{"formula": "amorphous indium gallium oxide with an atomic In:Ga ratio of 1:5", "case": "O atom (bonded to 1 In and 2 Ga; 3.05 Å from the defect) at an O vacancy holding one H (charge +1; as H on metal; the missing O was bonded to 3 Ga; nearest metals Ga at 1.7 Å, Ga at 2.1 Å, Ga at 2.2 Å, Ga at 3.4 Å and Ga at 3.6 Å)", "xc": "HSE06 on r2SCAN geometries", "remark": "such values missed their lab check; a learned potential made the glass; the structure isn't a minimum in HSE06", "NQCC C_Q for ¹⁷O [MHz]": 6.32}
{"formula": "amorphous InGaZnO4 of low density (5.24 g/cm³)", "case": "O atom (bonded to 1 In and 2 Ga; to 1 In, 2 Ga and 1 Zn without the defect; 2.42 Å from the defect) at an O vacancy (charge +2; the missing O was bonded to 1 In, 1 Ga and 1 Zn; nearest metals Ga at 2.4 Å, In at 2.5 Å, Zn at 2.6 Å, Ga at 2.8 Å and Zn at 3.3 Å)", "xc": "r²SCAN", "remark": "such values missed their lab check; a learned potential made the glass", "NQCC C_Q for ¹⁷O [MHz]": 4.78, "electric field gradient asymmetry parameter": 0.65}
{"formula": "amorphous gallium zinc oxide with an atomic Ga:Zn ratio of 1:5", "case": "O atom (bonded to 3 Zn; to 4 Zn without the defect; 3.16 Å from the defect) at interstitial H (charge -1; as a hydroxyl; nearest metals Zn at 2.4 Å, Zn at 2.5 Å, Zn at 2.5 Å, Zn at 2.6 Å and Ga at 2.8 Å)", "xc": "LAK on r2SCAN geometries", "remark": "such values missed their lab check; a learned potential made the glass; metals trap two of the electrons, and in HSE06 such forms are almost never as stable as charge +1; includes a lasting rearrangement of the glass", "NQCC C_Q for ¹⁷O [MHz]": 3.26}
{"formula": "non-crystalline In–Ga–Zn oxide with [In]:[Ga]:[Zn] = 1:4:1", "case": "O atom (bonded to 1 In and 3 Ga at 1.93 to 2.25 Å), pristine structure from quench run 5", "xc": "HSE06 on r2SCAN geometries", "remark": "such values missed their lab check; a learned potential made the glass", "NQCC C_Q for ¹⁷O [MHz]": 3.44}
{"formula": "amorphous indium gallium oxide with an atomic In:Ga ratio of 1:2", "case": "O atom (bonded to 1 In and 2 Ga; 3.79 Å from the defect) at an O vacancy with one H 3.4 Å away (charge +1; as H on metal; the missing O was bonded to 1 In and 3 Ga; the metals nearest to the vacant site are Ga at 1.8 Å, Ga at 2.0 Å, Ga at 2.2 Å, In at 2.7 Å and Ga at 3.3 Å)", "xc": "LAK on r2SCAN geometries", "remark": "such values missed their lab check; a learned potential made the glass; the sign means little, as η is near 1", "NQCC C_Q for ¹⁷O [MHz]": -4.75}
{"formula": "non-crystalline In–Ga–Zn oxide with [In]:[Ga]:[Zn] = 2:1:3", "case": "O atom (bonded to 2 In and 2 Zn; 3.26 Å from the defect) at an O vacancy (charge 0; the missing O was bonded to 3 In and 1 Zn; nearest metals Zn at 1.9 Å, In at 1.9 Å, In at 2.1 Å, In at 2.3 Å and Ga at 3.3 Å)", "xc": "r²SCAN", "remark": "such values missed their lab check; a learned potential made the glass", "NQCC C_Q for ¹⁷O [MHz]": -3.69, "electric field gradient asymmetry parameter": 0.81}
{"formula": "amorphous indium zinc oxide with an atomic In:Zn ratio of 1:1", "case": "O atom (neighbours Zn at 1.92 Å (which has 3 O), In at 2.21 Å (6 O), In at 2.22 Å (5 O), In at 2.48 Å (4 O); 2.47 Å from the defect) at an O vacancy holding one H (charge +1; as H on metal; the missing O was bonded to 1 In and 2 Zn; nearest metals Zn at 1.8 Å, In at 2.1 Å, Zn at 2.4 Å, Zn at 3.4 Å and Zn at 3.5 Å)", "xc": "HSE06 on r2SCAN geometries", "remark": "such values missed their lab check; a learned potential made the glass; the structure isn't a minimum in HSE06", "NQCC C_Q for ¹⁷O [MHz]": -3.09, "electric field gradient asymmetry parameter": 0.36}
{"formula": "amorphous indium gallium oxide with an atomic In:Ga ratio of 2:1", "case": "O atom (bonded to 3 In; 3.31 Å from the defect) at an O vacancy holding one H (charge -1; as H on metal; the missing O was bonded to 2 In and 1 Ga; nearest metals In at 1.6 Å, Ga at 1.8 Å, In at 2.2 Å, In at 3.5 Å and In at 3.5 Å)", "xc": "LAK on r2SCAN geometries", "remark": "such values missed their lab check; a learned potential made the glass; it may ionize in a larger cell; metals trap two of the electrons, and in HSE06 such forms are almost never as stable as charge +1", "NQCC C_Q for ¹⁷O [MHz]": 2.89}
{"formula": "amorphous In-Zn oxide (In:Zn = 1:5)", "case": "O atom (bonded to 3 Zn; to 4 Zn without the defect; 2.44 Å from the defect) at an O vacancy (charge 0; the missing O was bonded to 4 Zn; nearest metals Zn at 1.6 Å, Zn at 1.8 Å, Zn at 1.8 Å, Zn at 2.2 Å and Zn at 2.7 Å)", "xc": "r²SCAN", "remark": "such values missed their lab check; a learned potential made the glass; it may ionize in a larger cell; the sign means little, as η is near 1", "NQCC C_Q for ¹⁷O [MHz]": -2.88, "electric field gradient asymmetry parameter": 0.93}
{"formula": "non-crystalline In–Ga–Zn oxide with [In]:[Ga]:[Zn] = 2:3:1", "case": "O atom (bonded to 3 In and 1 Zn; 3.40 Å from the defect) at interstitial H (charge +1; as a hydroxyl; nearest metals Ga at 2.4 Å, Ga at 2.5 Å, Ga at 2.6 Å, In at 2.8 Å and Zn at 2.8 Å)", "xc": "HSE06 on r2SCAN geometries", "remark": "such values missed their lab check; a learned potential made the glass; the sign means little, as η is near 1", "NQCC C_Q for ¹⁷O [MHz]": 1.98}
{"formula": "non-crystalline In–Ga–Zn oxide with [In]:[Ga]:[Zn] = 1:3:6", "case": "O atom (bonded to 1 In and 2 Ga; 3.53 Å from the defect) at an O vacancy holding one H (charge -1; as H on metal; the missing O was bonded to 1 In, 1 Ga and 2 Zn; nearest metals Zn at 1.9 Å, Zn at 2.0 Å, Ga at 2.0 Å, In at 2.2 Å and Zn at 2.8 Å)", "xc": "r²SCAN", "remark": "such values missed their lab check; a learned potential made the glass; it may ionize in a larger cell; metals trap two of the electrons, and in HSE06 such forms are almost never as stable as charge +1", "NQCC C_Q for ¹⁷O [MHz]": 4.34, "electric field gradient asymmetry parameter": 0.80}
{"formula": "amorphous gallium zinc oxide with an atomic Ga:Zn ratio of 1:2", "case": "O atom (bonded to 2 Ga and 1 Zn at 1.85 to 2.02 Å), pristine structure from quench run 5", "xc": "r²SCAN", "remark": "such values missed their lab check; a learned potential made the glass", "NQCC C_Q for ¹⁷O [MHz]": -4.13, "electric field gradient asymmetry parameter": 0.76}
{"formula": "amorphous In-Ga-Zn oxide (In:Ga:Zn = 5:1:6)", "case": "O atom (bonded to 1 In and 3 Zn at 1.93 to 2.37 Å), defect-free, quenched sample 7", "xc": "HSE06 on r2SCAN geometries", "remark": "such values missed their lab check; a learned potential made the glass", "NQCC C_Q for ¹⁷O [MHz]": 3.24}
{"formula": "non-crystalline In–Ga–Zn oxide with [In]:[Ga]:[Zn] = 10:1:1", "case": "O atom (bonded to 2 In and 1 Ga; 3.97 Å from the defect) at interstitial H (charge -1; as H on metal; nearest metals In at 1.9 Å, In at 2.0 Å, Zn at 2.5 Å, In at 3.0 Å and In at 3.6 Å)", "xc": "r²SCAN", "remark": "such values missed their lab check; a learned potential made the glass; usually not the lowest form at this charge", "NQCC C_Q for ¹⁷O [MHz]": 5.46, "electric field gradient asymmetry parameter": 0.24}
{"formula": "amorphous gallium zinc oxide with an atomic Ga:Zn ratio of 5:1", "case": "O atom (bonded to 2 Ga and 1 Zn at 1.83 to 1.95 Å) (the lower in coupling of 2 such), pristine structure from quench run 8", "xc": "r²SCAN", "remark": "such values missed their lab check; a learned potential made the glass", "NQCC C_Q for ¹⁷O [MHz]": 4.54, "electric field gradient asymmetry parameter": 0.31}
{"formula": "amorphous indium zinc oxide with an atomic In:Zn ratio of 2:1", "case": "O atom (neighbours In at 2.15 Å (which has 6 O), In at 2.17 Å (5 O), In at 2.28 Å (6 O), In at 2.37 Å (5 O); 2.5 Å from the defect) at an O vacancy (charge +2; the missing O was bonded to 3 In; nearest metals In at 2.3 Å, In at 2.7 Å, In at 2.8 Å, Zn at 2.9 Å and Zn at 3.0 Å)", "xc": "HSE06 on r2SCAN geometries", "remark": "such values missed their lab check; a learned potential made the glass; includes a lasting rearrangement of the glass", "NQCC C_Q for ¹⁷O [MHz]": 3.44, "electric field gradient asymmetry parameter": 0.76}
{"formula": "amorphous indium zinc oxide with an atomic In:Zn ratio of 5:1", "case": "O atom (bonded to 3 In at 2.02 to 2.12 Å), pristine structure from quench run 7", "xc": "HSE06 on r2SCAN geometries", "remark": "such values missed their lab check; a learned potential made the glass", "NQCC C_Q for ¹⁷O [MHz]": 4.99}
{"formula": "amorphous In-Ga-Zn oxide (In:Ga:Zn = 1:2:1)", "case": "O atom (bonded to 1 In, 1 Ga and 2 Zn; 3.43 Å from the defect) at an O vacancy (charge +2; the missing O was bonded to 1 In, 1 Ga and 1 Zn; nearest metals Zn at 2.4 Å, Ga at 2.8 Å, In at 2.9 Å, Ga at 3.1 Å and Ga at 3.2 Å)", "xc": "HSE06 on r2SCAN geometries", "remark": "such values missed their lab check; a learned potential made the glass", "NQCC C_Q for ¹⁷O [MHz]": 4.28}
{"formula": "amorphous gallium zinc oxide with an atomic Ga:Zn ratio of 2:1", "case": "O atom (bonded to 1 Ga and 2 Zn; 2.01 Å from the defect) at interstitial H (charge -1; as a hydroxyl; nearest metals Ga at 2.5 Å, Zn at 2.6 Å, Ga at 2.7 Å, Zn at 2.7 Å and Zn at 2.9 Å)", "xc": "LAK on r2SCAN geometries", "remark": "such values missed their lab check; a learned potential made the glass; metals trap two of the electrons; includes a lasting rearrangement of the glass", "NQCC C_Q for ¹⁷O [MHz]": 4.77}
{"formula": "non-crystalline In–Ga–Zn oxide with [In]:[Ga]:[Zn] = 5:1:3", "case": "O atom (bonded to 1 In, 1 Ga and 2 Zn; 3.06 Å from the defect) at an O vacancy holding one H (charge -1; as H on metal; the missing O was bonded to 2 In and 2 Zn; nearest metals In at 1.6 Å, In at 2.0 Å, Zn at 2.1 Å, Zn at 3.2 Å and Zn at 3.5 Å)", "xc": "r²SCAN", "remark": "such values missed their lab check; a learned potential made the glass; metals trap two of the electrons, and in HSE06 such forms are almost never as stable as charge +1", "NQCC C_Q for ¹⁷O [MHz]": -3.43, "electric field gradient asymmetry parameter": 0.31}
{"formula": "amorphous In-Ga-Zn oxide (In:Ga:Zn = 3:2:1)", "case": "O atom (bonded to 2 In and 1 Ga at 1.81 to 2.22 Å), defect-free, quenched sample 3", "xc": "HSE06 on r2SCAN geometries", "remark": "such values missed their lab check; a learned potential made the glass; the sign means little, as η is near 1", "NQCC C_Q for ¹⁷O [MHz]": 5.22}
{"formula": "amorphous indium zinc oxide with an atomic In:Zn ratio of 1:3", "case": "O atom (bonded to 1 In and 3 Zn; 3.41 Å from the defect) at interstitial H (charge -1; as a hydroxyl; nearest metals Zn at 2.5 Å, Zn at 2.6 Å, Zn at 2.7 Å, Zn at 2.7 Å and Zn at 2.8 Å)", "xc": "r²SCAN", "remark": "such values missed their lab check; a learned potential made the glass; it may ionize in a larger cell; metals trap two of the electrons, and in HSE06 such forms are almost never as stable as charge +1; includes a lasting rearrangement of the glass; the sign means little, as η is near 1", "NQCC C_Q for ¹⁷O [MHz]": -1.79, "electric field gradient asymmetry parameter": 0.96}
{"formula": "a-Ga2O3", "case": "O atom (bonded to 3 Ga; 2.08 Å from the defect) at an O vacancy with one H 2.3 Å away (charge -1; as H on metal; the missing O was bonded to 3 Ga; the metals nearest to the vacant site are Ga at 1.0 Å, Ga at 1.7 Å, Ga at 3.0 Å, Ga at 3.5 Å and Ga at 3.6 Å)", "xc": "LAK on r2SCAN geometries", "remark": "such values missed their lab check; a learned potential made the glass; metals trap two of the electrons; includes a lasting rearrangement of the glass", "NQCC C_Q for ¹⁷O [MHz]": 5.56}
{"formula": "non-crystalline In–Ga–Zn oxide with [In]:[Ga]:[Zn] = 1:1:2", "case": "O atom (bonded to 1 In and 1 Ga; to 2 In and 1 Ga without the defect; 1.67 Å from the defect) at interstitial H (charge -1; as a hydroxyl; nearest metals Ga at 2.3 Å, Zn at 2.4 Å, In at 3.0 Å, Ga at 3.1 Å and In at 3.1 Å)", "xc": "LAK on r2SCAN geometries", "remark": "such values missed their lab check; a learned potential made the glass; it may ionize in a larger cell; metals trap two of the electrons, and in HSE06 such forms are almost never as stable as charge +1", "NQCC C_Q for ¹⁷O [MHz]": 4.16}
{"formula": "non-crystalline In–Ga–Zn oxide with [In]:[Ga]:[Zn] = 3:1:1", "case": "O atom (bonded to 3 In and 1 Ga; 3.45 Å from the defect) at an O vacancy holding one H (charge +1; as H on metal; the missing O was bonded to 2 In, 1 Ga and 1 Zn; nearest metals Ga at 1.7 Å, In at 2.2 Å, In at 2.3 Å, Zn at 2.7 Å and Ga at 3.2 Å)", "xc": "HSE06 on r2SCAN geometries", "remark": "such values missed their lab check; a learned potential made the glass; includes a lasting rearrangement of the glass", "NQCC C_Q for ¹⁷O [MHz]": -1.89}
{"formula": "amorphous gallium zinc oxide with an atomic Ga:Zn ratio of 1:1", "case": "O atom (bonded to 1 Ga and 2 Zn; 2.80 Å from the defect) at an O vacancy holding one H (charge +1; as H on metal; the missing O was bonded to 1 Ga and 3 Zn; nearest metals Ga at 1.9 Å, Zn at 2.1 Å, Zn at 2.7 Å, Ga at 2.8 Å and Zn at 3.1 Å)", "xc": "LAK on r2SCAN geometries", "remark": "such values missed their lab check; a learned potential made the glass", "NQCC C_Q for ¹⁷O [MHz]": 5.17}
{"formula": "non-crystalline In–Ga–Zn oxide with [In]:[Ga]:[Zn] = 4:1:1", "case": "O atom (bonded to 3 In and 1 Ga; 2.96 Å from the defect) at an O vacancy (charge 0; the missing O was bonded to 2 In and 1 Ga; nearest metals In at 1.3 Å, In at 1.9 Å, Ga at 2.6 Å, Zn at 3.1 Å and In at 3.9 Å)", "xc": "LAK on r2SCAN geometries", "remark": "such values missed their lab check; a learned potential made the glass", "NQCC C_Q for ¹⁷O [MHz]": 3.71}
{"formula": "amorphous In-Ga-Zn oxide (In:Ga:Zn = 4:2:3)", "case": "O atom (bonded to 2 In and 1 Ga; 3.23 Å from the defect) at an O vacancy holding one H (charge -1; as H on metal; the missing O was bonded to 3 In and 1 Zn; nearest metals In at 2.0 Å, In at 2.0 Å, Zn at 2.3 Å, In at 2.7 Å and Zn at 3.2 Å)", "xc": "HSE06 on r2SCAN geometries", "remark": "such values missed their lab check; a learned potential made the glass; it may ionize in a larger cell; metals trap two of the electrons, and in HSE06 such forms are almost never as stable as charge +1", "NQCC C_Q for ¹⁷O [MHz]": 4.59}
{"formula": "non-crystalline In–Ga–Zn oxide with [In]:[Ga]:[Zn] = 1:1:4", "case": "O atom (bonded to 2 In and 2 Zn at 1.93 to 2.52 Å), pristine structure from quench run 6", "xc": "r²SCAN", "remark": "such values missed their lab check; a learned potential made the glass", "NQCC C_Q for ¹⁷O [MHz]": 2.17, "electric field gradient asymmetry parameter": 0.28}
{"formula": "amorphous In-Ga oxide (In:Ga = 1:1)", "case": "O atom (bonded to 2 In and 1 Ga; 3.15 Å from the defect) at interstitial H (charge -1; as a hydroxyl; nearest metals Ga at 2.6 Å, In at 2.6 Å, In at 2.6 Å, Ga at 3.1 Å and In at 3.2 Å)", "xc": "LAK on r2SCAN geometries", "remark": "such values missed their lab check; a learned potential made the glass; it may ionize in a larger cell; metals trap two of the electrons, and in HSE06 such forms are almost never as stable as charge +1; includes a lasting rearrangement of the glass", "NQCC C_Q for ¹⁷O [MHz]": 3.00}
{"formula": "non-crystalline In–Ga–Zn oxide with [In]:[Ga]:[Zn] = 1:3:2", "case": "O atom (bonded to 2 Ga and 1 Zn at 1.83 to 2.03 Å), pristine structure from quench run 6", "xc": "r²SCAN", "remark": "such values missed their lab check; a learned potential made the glass", "NQCC C_Q for ¹⁷O [MHz]": 5.41, "electric field gradient asymmetry parameter": 0.23}